Formula	System	Functional	Remark	Result
α-AlF3(01-12) at its fivefold site	ligand transfer F* + AlCl(CH3)2 → Cl* + AlF(CH3)2, which hands Cl to a top Al atom (originally bonded to 5 F; already with 2 Cl in place of as many F), 1.92 nm² cell	RPBE//r²SCAN+rVV10	r2SCAN+rVV10 missed its lab check on barriers; a higher saddle may lie on the way; a lower path may exist; other bonds change too; the barrier may be largely the molecule's release from another site; the ligand ends on another atom	overall energy barrier, desorption included (largest energy rise from any state to any later state) 2.58 eV
(01-12) surface of InF3	ligand transfer F* + BBr3 → Br* + BFBr2, which hands Br to a top In atom (originally bonded to 6 F), surface area of 1.17 nm² per cell	rev-vdW-DF2//r²SCAN+rVV10	r2SCAN+rVV10 missed its lab check on barriers; a more strongly bound state lies off this path; includes a rearrangement after desorption; no saddle was found	overall energy barrier, desorption included (largest energy rise from any state to any later state) 0.34 eV
inward diffusion of N at the Si/Ti-terminated C54-TiSi2(131) surface	axes a < b < c, the most weakly bound atom of an adsorbed layer of 5.4 N atoms/nm² (4 per cell), with the others left on the surface, from its most stable site on the surface to that up to 2.15 Å deep	BEEF-vdW on rescaled rev-vdW-DF2 geometries	not checked against measurements; a lower route may have been missed	zero-point-exclusive overall barrier height 1.15 eV
Pd(111) at a terrace loading of 1.0 F/nm²	etch step *PdF + *F → PdF2(g) (the Pd is an adatom, and takes F from the terrace), surface area of 1.05 nm² per cell	r²SCAN+rVV10	not checked against measurements; r2SCAN+rVV10's magnetism here may be an artefact; the open-shell product is less sure; the saddle may be that of another motion	overall energy barrier, desorption included (largest energy rise from any state to any later state) 3.54 eV